We ran PBEsol, from the optical spectrum on Y2Sc4SiS5 (C2/m) (wavelength: 555, thickness: 200) and found that its Drude plasma energy ħω_p is 4.74 eV.
We ran r2SCAN, from the optical spectrum on MgTi2O4 (R3m) (wavelength: 633, thickness: 10) and found that its Drude plasma energy ħω_p is 0.93 eV.
We ran r2SCAN, from the optical spectrum on B2 FeTi (wavelength: 633, thickness: 10) and found that its Drude plasma energy ħω_p is 3.70 eV.
We ran r2SCAN, from the optical spectrum on WN2H2 (P-3m1) and found that its Drude plasma energy ħω_p is 3.66 eV.
When SrPd2Zn2 (I4/mmm) is calculated with r2SCAN, from the optical spectrum, the Drude plasma energy ħω_p is 4.72 eV.
When sodium molybdenum oxide (NaMo3O8) (Amm2) is calculated with r2SCAN, from the optical spectrum, the Drude plasma energy ħω_p is 4.27 eV.
We ran r2SCAN+rVV10, from the optical spectrum on SrCu2Ge2 (I4/mmm) and found that its Drude plasma energy ħω_p is 5.88 eV.
We ran r2SCAN, from the optical spectrum on In6Cu2O5Br5 (Pmmn) and found that its Drude plasma energy ħω_p is 2.67 eV.
We ran r2SCAN+rVV10, from the optical spectrum on zirconium aluminum carbide (Zr4AlC3) (P6_3/mmc) and found that its Drude plasma energy ħω_p is 3.10 eV.
We ran r2SCAN, from the optical spectrum on lanthanum bismuth selenide (La8BiSe7) (Fm-3m) and found that its Drude plasma energy ħω_p is 3.04 eV.
We ran r2SCAN, from the optical spectrum on bismuth selenide (Bi3Se4) (R-3m) and found that its Drude plasma energy ħω_p is 3.33 eV.
We ran r2SCAN+rVV10, from the optical spectrum on NaLi2Ba3Ag2Po2Te6 (Cmm2) and found that its Drude plasma energy ħω_p is 4.68 eV.
When Ba2Li2GeSbS2 (P-4m2) is calculated with r2SCAN, from the optical spectrum, the Drude plasma energy ħω_p is 4.46 eV.
When calcium zirconium tantalum nitride (Ca3Zr4TaN8) (R-3m) is calculated with r2SCAN, from the optical spectrum, the Drude plasma energy ħω_p is 4.70 eV.
When Sm11Rh4Hg9 (Cmmm) is calculated with r2SCAN, from the optical spectrum, the Drude plasma energy ħω_p is 2.61 eV.
We ran r2SCAN, from the optical spectrum on the K-Na-Pd-Ga compound K2Na6PdGa (P4/nmm) and found that its Drude plasma energy ħω_p is 4.24 eV.